Simulation summary

According to LAK on r2SCAN geometries, an O atom (bonded to 2 Ga and 1 Zn; 3.63 Å from the defect) at an O vacancy holding one H (charge +1; as H on metal; the missing O was bonded to 1 In and 2 Zn; nearest metals Zn at 2.0 Å, In at 2.1 Å, Zn at 2.3 Å, Ga at 2.8 Å and Ga at 3.0 Å) in amorphous InGaZnO$_{4}$ (remark: such values missed their lab check; a learned potential made the glass) has a ¹⁷O quadrupole coupling constant (C_Q) of 5.81 MHz.